Calculated properties

C at the (10-13)[1-210] symmetric tilt grain boundary of hcp Ru, minimum-energy interstitial configuration, one solute per 0.67 nm² by r²SCAN (remark: this method missed its lab check) -> energy change on moving the solute from an interstitial site in bulk Ru to the segregation site -1.34 eV